| Crystal | Symmetry | Theory | Remark | Result |
|---|---|---|---|---|
| YS2Cl2 | P-1 | r2SCAN+rVV10 | - | electron effective mass m* 9.40 m0 |
| lithium copper nickel oxide Li<sub>3</sub>CuNi<sub>2</sub>O<sub>6</sub> | C2/m | r2SCAN+U | - | calculated direct band gap 0.80 eV |
| Ca<sub>4</sub>AsTe<sub>2</sub>Cl | P2/m | r2SCAN+rVV10 | - | average Ca Bader charge 1.47 e; average As Bader charge -2.02 e; average Te Bader charge -1.47 e; average Cl Bader charge -0.92 e |
| Rb3Ti2Br9 | Cmc21 | r2SCAN+U+rVV10 | - | electron mass parallel to the a-axis 2.0 m0; electron effective mass along c 4.8 m0 |
| zirconium chromium silicide Zr<sub>2</sub>Cr<sub>4</sub>Si<sub>5</sub> | Ibam | DFT (r2SCAN) | metallic, and in good metals electrons carry most of the heat | K/G 1.14; longitudinal elastic wave velocity (v<sub>l</sub>) 6.89 km s⁻¹; transverse sound velocity 4.38 km s⁻¹; mean acoustic wave velocity 4.82 km s⁻¹; T<sub>D</sub> 594 K; theoretical minimum κ<sub>L</sub> 1.5 W/(m K) |
| Hf-Ta-Nb compound HfTa<sub>2</sub>Nb | Immm | DFT (r2SCAN) | - | width of the energy range where the principal components of Re ε differ in sign 0.00 eV; average interband ε₂ between 800 and 2500 nm 42 |
| Y<sub>3</sub>PTe<sub>2</sub> | C2/m | r2SCAN+rVV10 | - | band center ε_5p − E<sub>F</sub> of occupied Te states -4.17 eV |
| Nb-W-Pt compound NbWPt<sub>14</sub> | P4/mmm | DFT (r2SCAN) | - | average interband ε₂ between 800 and 2500 nm 73 |
| rubidium protactinium nitride RbPaN<sub>2</sub> | R-3m | DFT (r2SCAN) | - | electron effective mass m* 1.60 m0 |
| Bi2CoPdO6 | P21/c | r2SCAN+U | - | shear elastic modulus 53.0 GPa; elastic modulus (E) 136 GPa; lateral contraction ratio ν 0.28; mass density 9.15 g/cm^3; bulk modulus (K) 102 GPa; universal anisotropy index (5G_V/G<sub>R</sub> + K<sub>V</sub>/K<sub>R</sub> − 6) 0.51 |
| Y-Ni-Pd compound Y<sub>3</sub>NiPd<sub>2</sub> | P4/mmm | DFT (r2SCAN) | - | R at λ = 450 nm 37 %; R at λ = 550 nm 47 %; R at λ = 633 nm 55 %; R at λ = 650 nm 57 % |
| La<sub>7</sub>Br<sub>12</sub>Cl | R-3 | r2SCAN+rVV10 shifted to the HSE06 gap | - | refractive index at 589 nm (E ⊥ c) 1.46; RI at 589 nm (along c) 0.70 |
| dissakisite-(La) (CaLaMgAl<sub>2</sub>Si<sub>3</sub>O<sub>12</sub>(OH)) | - | r2SCAN+SOC | - | magnitude of the valence-band spin splitting 0.00 meV; spin-splitting coefficient α<sub>VB</sub> 0.00 eV Å; conduction-band spin splitting 0.00 meV; spin-splitting parameter α of the conduction band 0.00 eV Å |
| strontium europium gold antimonide SrEuAuSb | F-43m | r2SCAN+rVV10 | - | cell volume per atom 29.0 Å³ per atom |
| C<sub>8</sub>H<sub>18</sub>Cl<sub>2</sub>N<sub>6</sub>O<sub>4</sub>Pt | P-1 | r2SCAN+rVV10 | - | hole mass along the b-axis 2.2 m0; hole effective mass at 7° from [10−1] 5.0 m0 |
| CaCuN | C2/c | DFT (r2SCAN) | - | mean Ca Bader volume 13.2 Å^3; mean Cu Bader volume 16.8 Å^3; mean N Bader volume 16.2 Å^3 |
| Ba3Mg2Ag4Zn2 | P-3m1 | DFT (r2SCAN) | - | R at λ = 450 nm 67 %; R at λ = 550 nm 66 %; R at λ = 633 nm 69 %; R at λ = 650 nm 69 % |
| Zr<sub>5</sub>Ge<sub>3</sub>N | P6<sub>3</sub>/mcm | DFT (r2SCAN) | - | calculated E<sub>g</sub> 0.00 eV |
| C<sub>12</sub>H<sub>9</sub>InO<sub>6</sub> | Pmc2<sub>1</sub> | r2SCAN+rVV10 | - | DOS effective mass m*<sub>DOS</sub> (holes) 2.7 m0; N<sub>V</sub> (300 K) 1.1e+20 per cm³; energy spacing of the two uppermost valence bands 0.80 eV |
| Sc-Hf-Al compound ScHf<sub>3</sub>Al<sub>8</sub> | P3m1 | DFT (r2SCAN) | - | 3d-projected local density of states at the Fermi level per eV per scandium atom 0.82; 5d-projected local density of states at the Fermi level per eV per hafnium atom 0.95; 3p-projected local density of states at the Fermi level per eV per aluminum atom 0.090 |
| Sc(SeO<sub>3</sub>)(OH) | P-1 | DFT (r2SCAN) | - | electron effective mass m* 3.40 m0 |
| Ca5Ge2As6 | Pbam | DFT (r2SCAN) | - | EFG V<sub>zz</sub> (Ge) -2.81 ×10²¹ V/m²; η<sub>Q</sub>(Ge) 0.82; unsigned quadrupole coupling constant (QCC) of Ge 13.3 MHz; maximum germanium nuclear quadrupole resonance (NQR) frequency 2.10 MHz |
| Sc-Zr-In compound Sc<sub>9</sub>Zr<sub>4</sub>In<sub>11</sub> | Cmmm | DFT (r2SCAN) | - | formation energy -0.44 eV atom⁻¹ |
| silver copper manganese fluoride AgCuMnF<sub>6</sub> | P4<sub>2</sub>nm | r2SCAN+U | - | d(log moment)/d(log volume) -0.14; bulk modulus (K) 98.6 GPa |